* 180° domain wall on (010) in ferroelectric orthorhombic Pca2_1 Hf0.5Zr0.5O2 with La substituted for Hf at the wall, domains sharing one tetragonal pattern with their polar layers in register, cation types alternating plane by plane along c, charge -1, defect site (0, 0, 0) of the paraelectric parent cell, wall coverage of one defect per 53 Å²: PBEsol on r²SCAN+rVV10 geometries (remark: not checked against measurements; uncorrected for its images' field, which can attract the wall) absolute difference in defect energy between the two domains 0.000 eV
* amorphous In-Ga-Zn-O (In:Ga:Zn = 3:1:2), Zn atom (bonded to 5 O; to 4 O without the defect; 2.54 Å from the defect) at interstitial H (charge +1; as a hydroxyl; nearest metals In at 2.5 Å, Zn at 2.5 Å, Zn at 2.5 Å, Ga at 2.7 Å and Ga at 3.0 Å): DFT-r2SCAN (remark: not checked against measurements; a learned potential made the glass; without the cell's charged background, about 0.2 eV higher per unit of positive charge; with the core hole its sign may differ) Zn 1s binding energy shift in the initial-state approximation, relative to the Zn mean in the pristine film 0.13 eV, Zn 1s binding energy shift in the initial-state approximation, relative to the same atom without the defect 0.26 eV
* CH3CH2CH2 bound to the Si-terminated (210) face of HfSi (unit cell with b < c < a): rev-vdW-DF2 (remark: this method missed its lab check) formation energy ΔEf with respect to gaseous CH4 and H2 1.66 eV
* molybdenum (Mo) in Im-3m, In solute substituting for Mo at the screw dislocation with Burgers vector 1/2⟨111⟩, b = 1/2⟨111⟩, ξ ∥ ⟨111⟩, defect repeated periodically every 8.1 Å along the line: DFT-PBEsol (remark: the same calculation in r2SCAN missed its lab check in other metals) binding energy to the dislocation (positive = attractive) 0.58 eV
* (OH + H)/Si(100)-(2×1) (one pair per dimer, all OH on one side of the row), C atom (in C4H8O; bonded to H, O and C, and to Si of the surface) of reacted butanal (inserted into a surface Si-Si bond), surface coverage 0.85 nm⁻²: HSE06 ΔSCF on r²SCAN+rVV10 geometries (remark: other products may be lower) C 1s XPS peak position on a binding-energy scale zeroed at the adsorbate-free surface's vacuum level and calibrated with one measured line 290.08 eV
* the gas-phase dissociation i-C3F7CN⁻ (much stretched) → i-C3F7 + CN⁻, parent molecule: heptafluoroisobutyronitrile: ωB97M-V//ωB97X-D3(BJ) (remark: not checked against measurements) dissociation energy (T = 0 K) 1.97 eV
* the gas-phase dissociative electron attachment e⁻ + GeCl2(OMe2) → GeCl(OMe2) + Cl⁻: PBE0-D3(BJ)//ωB97X-D3(BJ) (remark: not checked against measurements) thermochemical onset at 0 K 0.59 eV
* polar orthorhombic (Pca21) ZrO2 with Ca on 3.12% of the cation sites and compensating vacancies on 1.56% of the O sites, (001) thin film under -3% biaxial strain, one quasirandom Zr31CaO63 supercell: HSE06 on r²SCAN+rVV10 geometries (remark: not checked against measurements) calculated E_gap (counting any defect levels) 5.1 eV